Ni<sub>2</sub>Co<sub>2</sub>GeSi<sub>3</sub> (Pm), neutral V<sub>Si</sub> (next to 4 Co, 2 Ni and 2 Si), 32-atom supercell by r2SCAN -> average outward displacement of the defect's nearest neighbors 0.044 angstrom, maximum host-atom displacement Δr<sub>max</sub> 0.176 angstrom